First-principles data

| Crystal | Space group | System | Functional | Remark | Result |
|---|---|---|---|---|---|
| amorphous HfO₂ with 6.7 OH/nm² | - | reaction Hf(NMe2)4 → HfC8H24N4(H)* (in which the surface's O-H bond parts, with what it took from the surface in brackets; Hf(NMe2)4 = tetrakis(dimethylamido)hafnium) at a full inhibitor layer of butylphosphonic acid (bound by BuPO3H2 + OH* → PC4H10O3* + H2O; 3.3 per nm²), 1.19 nm² cell | r²SCAN+rVV10 | an unconfirmed saddle; one patch of a glass that a learned potential made | reacting N–H bond distance at the saddle point 1.23 Å; reacting O–H bond distance at the saddle point 1.30 Å |
| tungsten | Im-3m, #229 | under a constant hydrostatic pressure of 8 GPa, in tension along [100], other stresses relaxed, stress and strain counted from the hydrostatic state | r2SCAN | - | bond length d of the most stretched W–W pair at a tensile strain of 0% 3.142 Å; bond length d of the most stretched W–W pair at a tensile strain of 1% 3.174 Å; bond length d of the most stretched W–W pair at a tensile strain of 2.5% 3.221 Å; bond length d of the most stretched W–W pair at a tensile strain of 5% 3.299 Å; bond length d of the most stretched W–W pair at a tensile strain of 7.5% 3.378 Å; bond length d of the most stretched W–W pair at a tensile strain of 10% 3.456 Å |
| a-InGaZnO (In:Ga:Zn = 1:2:1) | - | O atom (bonded to 2 In and 1 Ga; 3.98 Å from the defect) at an O vacancy holding one H (charge +1; as H on metal; the missing O was bonded to 1 In and 2 Ga; nearest metals Ga at 1.9 Å, In at 2.0 Å, Ga at 2.9 Å, In at 3.1 Å and Zn at 3.3 Å) | r2SCAN | not checked against measurements; a learned potential made the glass; includes a lasting rearrangement of the glass; without the cell's charged background, about 0.2 eV higher per unit of positive charge; with the core hole its sign may differ | initial-state contribution to the O 1s binding energy shift from the average over O atoms in the defect-free film -0.51 eV; defect-induced initial-state shift in the O 1s binding energy of the same atom -0.13 eV |
| freestanding Hf₀.₅Zr₀.₅O₂ membrane with (001) faces and 4 cation layers, derived from the tetragonal P42/nmc polymorph | - | indexed on a 3.6 × 3.6 × 5.2 Å cell, Hf and Zr in alternate planes, bare | PBEsol on r²SCAN+rVV10 geometries | not checked against measurements | parent-crystal ΔE vs. bulk monoclinic (P21/c) 106.7 meV per cation |
| amorphous In-Ga-Zn oxide (In:Ga:Zn = 2:1:2) | - | Zn atom (bonded to 5 O at 2.05 to 2.20 Å), defect-free, quenched sample 2 | HSE06 on r²SCAN geometries | such values missed their lab check; a learned potential made the glass | ⁶⁷Zn quadrupole coupling C_Q (eQV_zz/h) -18.4 MHz |
| clean m-ZrO₂(-111) | - | surface Zr atom (bonded to 5 O, and to F of the adsorbate; 1.4 Å below the adsorbate-free surface's top heavy atom) beside reacted XeF2 (split into Xe (on Zr) and 2 × F (on Zr)), coverage 0.75 per nm² | PBEsol ΔSCF on r²SCAN+rVV10 geometries | its lab check passed, but had no case like this; other products may be lower; less sure for a transition metal in a compound | zirconium 3d5/2 core-electron binding energy shift (ΔCEBE) from the same level in the substrate 0.09 eV |
| gas-phase reaction MoCl(OiPr)4 → MoCl(OiPr)3 + OiPr | - | - | PBE0-D3(BJ) | not checked against measurements | reaction enthalpy for bond cleavage at 298 K 269.3 kJ mol⁻¹; molar reaction entropy Δ_rS_m at 298 K and 1 bar 199 J/(mol K) |
| SiH₃SiH₂* → SiH₃* + SiH₂* on Si-terminated RhSi(011) (MnP-type, b < a < c) | - | - | harmonic transition-state theory on rev-vdW-DF2 | this method missed its lab check on barriers; the saddle has no imaginary mode on a rigid slab; the saddle is mainly another motion than the bond's breaking | common logarithm of the rate constant of the back reaction in s⁻¹ per site, at 300 °C and unit coverages 3.8 |
| 4H-silicon carbide | - | defect pair of a C vacancy defect and H in an interstitial position (Vac_C–Hᵢ), in its lowest form at each charge | DD-r²SCAN | not checked against measurements | defect relaxation volume for q = 0 1.5 Å³; rate of change of formation energy with (001) in-plane biaxial tensile strain at charge 0 59 meV/%; rate of change of the formation energy with uniaxial-stress tensile strain along [100], q = 0, lowest value over orientations -40 meV/%; strain sensitivity of the defect formation energy under [100] uniaxial tensile stress, signed maximum over orientations (q = 0) 151 meV/% |
| Ru(0001) with a quarter monolayer of atomic oxygen adsorbed at hcp hollows in a (2×2) arrangement | - | O atom (bonded to 2 H, and to Ru of the surface) of intact adsorbed H2O, coverage 0.99 per nm² | RPBE ΔSCF on r²SCAN+rVV10 geometries | - | O 1s core-level binding energy relative to EF (calibrated against one experimental peak) 533.60 eV |
| vacancy-compensated Cd-doped Pca2₁ ZrO₂, Cd on 6.25% of cation sites and vacancies on 3.12% of O sites | - | stress-free, one quasi-random Zr30Cd2O62 cell, lowest unconstrained path found for polarization reversal in 32 formula units | r2SCAN | not checked against measurements | switching barrier Eb 31.4 meV per formula unit |
| gas-phase reaction NiCp(allyl) → Ni(allyl) + Cp | - | - | a collision-limit estimate on PBE0-D3(BJ) | not checked against measurements | log10 of an upper bound on the high-pressure rate constant in s⁻¹ at 200 °C -19.9; log10 of an upper bound on the high-pressure rate constant in s⁻¹ at 300 °C -12.8; log10 of an upper bound on the high-pressure rate constant in s⁻¹ at 400 °C -7.9 |
| an isolated pair of neutral Co and Sb atoms | - | lowest electronic state found, relative to the separate atoms | scalar-relativistic ωB97M-V | not checked against measurements | energy relative to the separated atoms at R = 0.3 Å 8601.6 eV; energy relative to the separated atoms at R = 0.35 Å 5802.7 eV; energy relative to the separated atoms at R = 0.4 Å 4051.0 eV; energy relative to the separated atoms at R = 0.45 Å 2923.0 eV; energy relative to the separated atoms at R = 0.5 Å 2100.2 eV; energy relative to the separated atoms at R = 0.6 Å 1116.9 eV |
| diamond cubic silicon | Fd-3m, #227 | substitutional N (N_Si), charge 0, C3v symmetry, local vibrational mode: the only one, 2-fold degenerate | RPBE at r²SCAN's lattice | - | harmonic frequency calculated in the 64-atom host supercell with one k-point 626 cm^-1 |
| gas-phase dissociative electron attachment e⁻ + VO(OMe)3 → VO(OMe)2 + OCH3⁻ | - | - | r²SCAN-D4//ωB97X-D3(BJ) | not checked against measurements | thermochemical threshold Eth(0 K) 2.42 eV |
| interstitial H in amorphous In-Ga-Zn oxide (In:Ga:Zn = 1:3:6) | - | 154-atom sample no. 3, Fermi level at the conduction band minimum, against ½H2 | DD-PBE0 | a learned potential made the glass; not checked against measurements | E_form (q = +1, most stable site) -0.27 eV; E_form at the most stable site (q = -1, hydride only for q = -1) -0.06 eV; E_form at the most stable site (OH beside 2 trapped e⁻, q = -1) 0.06 eV |
| hafnon (hafnium silicate) | - | defect pair of P at the Si position and an O vacancy defect (P_Si–Vac_O), in its lowest form at each charge | r2SCAN | not checked against measurements | relaxation volume in charge state -1 with the Fermi level at the valence band maximum 1.4 Å³; relaxation volume (charge state -1, electron reservoir at the CBM) -2.6 Å³; biaxial strain coefficient of the formation energy ((001) plane, tensile strain positive) in charge state -1, Fermi energy at the valence-band maximum -5 meV/%; minimum ∂E_form/∂ε over orientations, uniaxial tension along [100] with lateral relaxation, charge state -1, Fermi level at Ev -3 meV/%; strain coefficient of the formation energy (tension positive) for uniaxial loading along [100] with free lateral relaxation, most positive over orientations, charge -1, Fermi level at EV -2 meV/% |
| TiH(CH₃)Cl₂(a) + H(a) → Ti(CH₃)Cl₂(a) + H₂(a) on Al₃Ti(110) (Al-terminated) | - | - | rev-vdW-DF2 | the saddle is only one stage's, and another may be higher; DFT didn't follow the whole path | length of the breaking Ti-H bond in the transition state 1.75 Å; hydrogen–hydrogen distance in the transition state (bond being made) 1.20 Å; absolute value of the transition-state imaginary frequency, frozen slab 654 cm^-1; net Bader charge of the adsorbate at the transition state -1.69 e; ZPE difference between transition state and initial state -0.05 eV |
| vacancy-compensated La-doped Pca2₁ Hf₀.₅Zr₀.₅O₂, La on 6.25% of cation sites and vacancies on 1.56% of O sites | - | (111) film at +3% biaxial strain, one quasi-random Hf15Zr15La2O63 cell, single domain, axis 1 the long one and 3 along the polarization as counted from fluorite | LDA | not checked against measurements | piezoelectric coefficient e33 -2.06 C/m2; piezoelectric coefficient e31 -3.14 C/m2; piezoelectric coefficient e32 -3.00 C/m2; piezoelectric coefficient e15 -0.32 C/m2; piezoelectric coefficient e24 0.80 C/m2 |
| clean Rh(111) | - | O atom (bonded to H and C, and to Rh of the surface; donating an H bond to O) of intact adsorbed acetylacetone (enol), coverage 1.01 per nm² | RPBE ΔSCF on r²SCAN+rVV10 geometries | not checked against measurements | core-level O 1s binding-energy shift (relative to O bonded to H and C in gaseous Hacac, after adding the adsorbate-free surface's work function) -1.42 eV |
| the gas-phase abstraction WCl5 + CH3 → WCl4 + CH3Cl | - | - | r²SCAN-D4//ωB97X-D3(BJ) | the same calculation in ωB97M-V missed its lab check on activation energies; strong spin-orbit coupling is left out | enthalpy of activation at 298 K (triplet pathway, from separated reactants) -7.0 kJ mol⁻¹ |
| clean Mo(110) | - | MoCl5 adsorbed on a full inhibitor layer of butylphosphonic acid (bound by BuPO3H2 → PC4H10O3* + ½ H2; 5.9 per nm²), 1.54 nm² cell | r²SCAN+rVV10 | not checked against measurements; the adsorbed precursor is ionized, so this holds only at about one per cell | molecular E_ads, negative for exothermic adsorption -1.65 eV |
| gaseous 4-CF3C6H4NH2 | - | name: 4-(trifluoromethyl)aniline | r²SCAN-D4//ωB97X-D3(BJ) | this method's mean absolute error is over its lab check's limit | vertical ionization energy 8.18 eV |
| gaseous ReF6⁻ | - | triplet, anion of: rhenium hexafluoride | ωB97M-V//ωB97X-D3(BJ) | the singlet is spin-contaminated, so the true gap is probably about twice this | electronic energy of the singlet state with respect to the triplet state 0.38 eV |